Simulation summary

Within PBE0-D3(BJ) on r2SCAN+rVV10 geometries, the reaction Al-O + HF → Al-F + H-O of one molecule with one Al-O bond in Al2SiO5 (amorphous) (at one 1.7 Å bond picked for a low transition state and for a low product, with the attacked Al bonded to 4 O, and the leaving O to 2 Al at an angle of 126° to the bond) (remark: a learned potential made the glass; the molecule falls apart with no barrier; the attacked bond doesn't fully break) is found to have a computed gap of the cell at Γ (in the product) of 6.65 eV.

Within ωB97X-D3(BJ), the Pt(CH3)2(CO)2 + SiH4 → Pt(SiH3)(CH3)(CO)2 + CH4 silylation transition state in the gas phase (singlet path, step 1 of 2) is found to have a H-C distance (bond that the reaction forms) of 2.68 Å and a H-C Mayer bond order (bond that the reaction forms) of 0.00.

The reaction O-H* + TiCl4 → O-TiCl3* + HCl at a full inhibitor layer of bis(dimethylamino)dimethylsilane (bound by SiMe2(NMe2)2 + H* → SiC4H12N* + C2H7N; 2.0 per nm²) on amorphous TiO2 with 4.1×10¹⁴ OH/cm² (1.46 nm² cell) was studied in rev-vdW-DF2//r2SCAN+rVV10 (remark: not checked against measurements; from a constrained structure, not a true saddle; one patch of a glass that a learned potential made; the products lie above the transition state), where its transition-state energy (relative to the separated reactants) equals -0.15 eV and its shift of the transition-state energy by the inhibitor (inhibited less uninhibited surface, each at its best site) equals 0.66 eV.

A substitutional Ir impurity at the Ga site (Ir_Ga) in InGaZnO4 [P2/m] (Ga and Zn ordered in rows, charge +1, spin 1/2, about Cs symmetry, nucleus: Ga with 5 O at 1.89 to 2.23 Å, 3.16 Å from the atom with the most spin) was studied in r2SCAN on HSE06 geometries, where its quadrupole coupling eQVzz/h of ⁶⁹Ga equals 9.29 MHz and its net spin on the atom (in its Voronoi cell) equals -0.002 electrons.

Within PBEsol on r2SCAN+rVV10 geometries, TiO2:Bi,Ta (rutile, 1 Bi_Ti + 1 Ta_Ti in 8 f.u.) (lowest arrangement found, stress-free, space group Cm, the ideal rutile cell's axes a ≤ b) (remark: not checked against measurements) is found to have a mean Born effective charge of Ta along a of 6.72 e, a mean Born effective charge of Ta along b of 6.72 e, a mean Born effective charge of Ta along c of 8.17 e, a mean Born effective charge of O along a of -2.87 e, a mean Born effective charge of O along b of -2.87 e and a mean Born effective charge of O along c of -3.41 e.

the aqueous cleavage of the Ge-Ge bond of GeH3-GeH3 (a cluster model of germanium) by HF (3 further explicit waters, etchant at 1 mol/L, direct path with no adduct) was studied in r2SCAN-D4/SMD//B3LYP-D4 (remark: this method missed its lab check; ωB97M-V's barriers for Ge and SiGe are far above those from measured etch rates), where its Gibbs energy barrier at 25 °C (largest rise from the reactants or any minimum reached first) equals 149.5 kJ/mol and its log10 of the Eyring rate per bond in s⁻¹ (25 °C, 1 mol/L of etchant) equals -13.4.

Y substituting for Hf paired with an O vacancy at the 180° domain wall on (100) in polar orthorhombic (Pca2₁) HfO2 (with the tetragonal pattern reversed and the polar layers in register, charge +1, defect at (0, 0, 0) and (-0.25, -0.25, 0.25) of the non-polar parent's cell, 3-fold O site, one defect per 51 Å² of wall) was studied in PBEsol on r2SCAN+rVV10 geometries (remark: not checked against measurements; the wall slides freely from some places; the wall is held partway through a step, so it depends on the defects' spacing; uncorrected for its images' field, which can attract the wall), where its binding energy to the wall (positive if they attract) equals 1.065 eV.

The reaction MeOH → OMe* + H* (dissociative adsorption) on (2×2) oxygen-covered Ru(0001) surface at 1/4 monolayer coverage in hcp sites (1.01 nm² cell) was studied in transition-state theory on r2SCAN+rVV10 (remark: this method missed its lab check on barriers), where its log10 of the rate constant of crossing the barrier in s⁻¹ (from the adsorbed state, 100 °C) equals 4.5, its log10 of the rate constant of crossing the barrier in s⁻¹ (from the adsorbed state, 200 °C) equals 6.3, its log10 of the rate constant of crossing the barrier in s⁻¹ (from the adsorbed state, 300 °C) equals 7.5 and its log10 of the rate constant of crossing the barrier in s⁻¹ (from the adsorbed state, 400 °C) equals 8.3.

An N atom (in C6H16NSi; bonded to 2 C and Si, and to Si of the surface) of reacted SiH3(NiPr2) (split into C6H16NSi (on Si) and H (on Si)) on bare Si(100) p(2×2) surface with tilted dimers (coverage 0.85 per nm²) was studied in r2SCAN ΔSCF on r2SCAN+rVV10 geometries (remark: not checked against measurements; other products may be lower), where its core-level N 1s binding-energy shift (relative to N bonded to 2 C and Si in gaseous SiH3(NiPr2)) equals 1.38 eV, its initial-state part of the N 1s shift (relative to N bonded to 2 C and Si in gaseous SiH3(NiPr2)) equals 3.64 eV and its final-state (screening) part of the N 1s shift (relative to N bonded to 2 C and Si in gaseous SiH3(NiPr2)) equals -2.26 eV.

(11-23)[1-100] symmetric tilt grain boundary in hcp Zr was studied in PBEsol (remark: not checked against measurements; a lower structure may exist; may depend on the cell's size; the boundary is a wide layer), where its work of separation equals 3.21 J/m².

Within r2SCAN-D4//ωB97X-D3(BJ), the gas-phase dissociative electron attachment e⁻ + AlH3(PMe3) → AlH3⁻ + PMe3 (remark: not checked against measurements) is found to have a thermochemical threshold energy at 0 K of 0.67 eV.

a Ga dangling bond (backed by three N) with added H near the interface of Al2O3 on Al0.25Ga0.75N(0001) (0.8 Å into the Al0.25Ga0.75N from interface 1, the Ga face, (0001), of Al0.25Ga0.75N against Al2O3) was studied in TASK (remark: one site in one model; shallow levels aren't counted; a lower structure may be missing; the passivant doesn't stay bonded at the defect; the defect moves or rebonds away from this site), where its stable charge with the Fermi level at the VBM of Al0.25Ga0.75N equals 2 e and its stable charge with the Fermi level at the CBM of Al0.25Ga0.75N equals 0.00 e.